orthorhombic Ba2WO5 (space group Pnma, no. 62), vanadium-on-W substitution, 1 of 4 replaced | DFT (PBEsol) | substitution energy E_sub: 1.86 eV
BaAu4In6 (space group P-6m2), Pb substituting for In (11-fold site), 1 in 18 | TM (remark: doubtful: it includes the strain energy of another functional's geometry) | substitution energy E_sub: 0.63 eV
tetragonal Sc3PtNi2 (space group P4/mmm, no. 123), Lu(Sc) (8-fold site), 1 of 12 replaced | AM05 (remark: doubtful: it includes the strain energy of another functional's geometry) | substitution energy E_sub: 0.12 eV
Ti3CrN4 (space group Pmmm), Mn substituting for Ti (site 2 of 2), 1 in 12 | HSE06 hybrid DFT | substitution energy E_sub: 2.47 eV
monoclinic Mg2Pb5S5Se2 (space group Cm, no. 8), Cl(S) (site 5 of 5), 1 of 15 replaced | r2SCAN+rVV10 | substitution energy E_sub: -0.25 eV
LuAuSi (space group P-6m2), In substituting for Si, 1 in 8 | r2SCAN+SOC (remark: doubtful: it includes the strain energy of another functional's geometry) | substitution energy E_sub: 0.43 eV
KRuO3 (space group R-3m), Fe substituting for Ru, 1 in 8 | r2SCAN-L (remark: doubtful: it includes the strain energy of another functional's geometry) | substitution energy E_sub: -0.38 eV
stannite Cu2HgSnSe4 (space group I-42m), Ta substituting for Sn, 1 in 4 | HSE06 hybrid DFT (remark: doubtful: it includes the strain energy of another functional's geometry) | substitution energy E_sub: 0.10 eV
monoclinic Hg5SSeTe3 (space group Cm, no. 8), As(Te) (site 3 of 3), 1 of 9 replaced | r2SCAN meta-GGA (remark: doubtful: it includes the strain energy of another functional's geometry) | substitution energy E_sub: 0.88 eV
CaMgAgGa (space group F-43m), Cd substituting for Ag, 1 in 8 | r2SCAN+SOC (remark: doubtful: it includes the strain energy of another functional's geometry) | substitution energy E_sub: -0.15 eV
monoclinic Ni6CuAl5 (space group C2/m, no. 12), Rh(Ni) (next to 7 Al, 1 Cu and 6 Ni), 1 of 12 replaced | TM (remark: doubtful: it includes the strain energy of another functional's geometry) | substitution energy E_sub: -0.56 eV
rhombohedral Sn4SbP2 (space group R-3m, no. 166), Al(Sn) (6-fold site), 1 of 16 replaced | DFT (PBEsol) | substitution energy E_sub: -0.04 eV
rhombohedral Sr3CoRuO6 (space group R-3c, no. 167), Fe(Ru), 1 of 4 replaced | r2SCAN+rVV10 | substitution energy E_sub: -0.90 eV
AlB2-type HfB2 (space group P6/mmm, no. 191), Fe(Hf), 1 of 8 replaced | DFT-LDA (remark: doubtful) | substitution energy E_sub: 4.35 eV
cubic Co3PdN (space group Pm-3m, no. 221), Cu(Pd), 1 of 8 replaced | r2SCAN meta-GGA | substitution energy E_sub: 0.32 eV
Cd3Hg2SeTe4 (space group R3m), Cl substituting for Te (next to 1 Cd and 3 Hg), 1 in 16 | SevenNet-0 (machine-learned potential) | substitution energy E_sub: -0.91 eV
trigonal Cs3RbK2Bi2 (space group P3m1, no. 156), Na(Rb), 1 of 4 replaced | HSE06 hybrid DFT (remark: doubtful: it includes the strain energy of another functional's geometry) | substitution energy E_sub: 0.29 eV
tetragonal Rb2TeO4 (space group I4/mmm, no. 139), N(O) (next to 2 Te), 1 of 20 replaced | r2SCAN+rVV10 | substitution energy E_sub: 4.58 eV
trigonal MoReS2Te2 (space group P3m1, no. 156), Bi(Re) (site 1 of 2), 1 of 6 replaced | HSE06+D3(BJ) (remark: doubtful: it includes the strain energy of another functional's geometry) | substitution energy E_sub: 1.65 eV
IrIn3 (space group Cmcm), Hg substituting for In (3-fold site), 1 in 18 | MACE-MPA-0 (machine-learned potential) | substitution energy E_sub: 0.55 eV
Pt2PdSi4 (space group R-3m), Ir substituting for Pt, 1 in 8 | PET-OMat-S (machine-learned potential) | substitution energy E_sub: -0.10 eV
orthorhombic CaTi2O4 (space group Cmcm, no. 63), Sn(Ti), 1 of 12 replaced | r2SCAN meta-GGA | substitution energy E_sub: 5.66 eV
inverse perovskite Ti3InN, Bi(In), 1 of 8 replaced | PET-OMat-S (machine-learned potential) | substitution energy E_sub: 0.95 eV
Pt7NiSi8 (space group Pm), Ga substituting for Pt (site 7 of 7), 1 in 14 | PET-OMat-S (machine-learned potential) | substitution energy E_sub: 2.52 eV
cubic In3BN4 (space group P-43m, no. 215), Si(B), 1 of 8 replaced | PET-OMat-S+D3(BJ) (machine-learned potential) | substitution energy E_sub: -2.40 eV
Cr3Ge (space group Pm-3n), Au substituting for Cr, 1 in 24 | HSE06 hybrid DFT | substitution energy E_sub: 2.03 eV
tetragonal ZrAg5 (space group P4/mmm, no. 123), Cu(Ag) (site 3 of 3), 1 of 20 replaced | r2SCAN meta-GGA | substitution energy E_sub: 0.23 eV
rhombohedral Ta2NbMoC3 (space group R3m, no. 160), Zr(Ta) (3-fold site), 1 of 8 replaced | DFT (PBEsol) | substitution energy E_sub: -0.24 eV
Ti2GaC MAX phase, Bi(Ti), 1 of 16 replaced | r2SCAN meta-GGA | substitution energy E_sub: 5.47 eV
SrSnTeO6 (space group P312), Ge substituting for Sn, 1 in 6 | DFT (PBEsol) | substitution energy E_sub: -0.18 eV
tetragonal Pt2CuAl3 (space group P-4m2, no. 115), Ga(Al) (next to 4 Pt), 1 of 12 replaced | r2SCAN+SOC (remark: doubtful: it includes the strain energy of another functional's geometry) | substitution energy E_sub: 0.50 eV
RhSbS3, Ir substituting for Rh in a sheet, 1 in 8 | r2SCAN+rVV10 | substitution energy E_sub: 0.42 eV